Calculated properties

PbSeTeZn in #160
functional: GGA-PBE
density: 5.728 g/cm³
mean distance to the nearest neighbour: 2.674 Å
lattice constant a: 4.412 Å
lattice constant c: 24.72 Å
mean distance from the Pb site to its 4 nearest neighbours: 3.045 Å

CGeSnTa in #25
functional: GGA-PBEsol
density: 8.306 g/cm³
mean distance to the nearest neighbour: 2.235 Å
lattice constant a: 3.238 Å
lattice constant b: 3.721 Å
lattice constant c: 6.377 Å
mean distance from the Ta site to its 2 nearest neighbours: 2.064 Å

CLi₂Se₃ in #12
functional: GGA-PBE
density: 3.090 g/cm³
mean distance to the nearest neighbour: 2.137 Å
lattice constant a: 12.22 Å
lattice constant b: 6.527 Å
lattice constant c: 7.449 Å
β of the conventional cell: 108.1 °

Al₂LuO₆Y in #155, biaxially strained by +1% in the (10-10) plane
functional: GGA-PBEsol
remark: doubtful: the cells may differ in a second way, such as a distortion that only some of them made, so their differences needn't come from the stated change
density: 6.820 g/cm³
mean distance to the nearest neighbour: 1.949 Å
shortest distance from Al to its first shell of neighbours: 1.870 Å
longest distance from Al to its first shell of neighbours: 1.913 Å
strain normal to the (10-10) plane: -0.859 %

GeSi4 in Cm
functional: GGA-PBE
density: 2.925 g/cm³
mean distance to the nearest neighbour: 2.376 Å
lattice constant a: 12.94 Å
lattice constant b: 3.903 Å
lattice constant c: 9.557 Å
β of the conventional cell: 119.5 °

InO₃Sc in #161
functional: GGA-PBEsol
density: 5.657 g/cm³
mean distance to the nearest neighbour: 2.074 Å
lattice constant a: 5.410 Å
lattice constant c: 14.44 Å
mean distance from the Sc site to its 6 nearest neighbours: 2.128 Å

AsGaIn₂Sb₂ in #156
functional: GGA-PBEsol
density: 5.601 g/cm³
mean distance to the nearest neighbour: 2.669 Å
lattice constant a: 4.401 Å
lattice constant c: 21.84 Å
mean distance from the Sb site to its 4 nearest neighbours: 2.750 Å

stannous oxide in #12
functional: GGA-PBE
density: 5.728 g/cm³
mean distance to the nearest neighbour: 2.207 Å
lattice constant a: 13.83 Å
lattice constant b: 3.927 Å
lattice constant c: 7.392 Å
β of the conventional cell: 103.5 °
experiment: SnO (tetragonal, PbO (red) type, P4/nmm): density = 6.25 g/cm³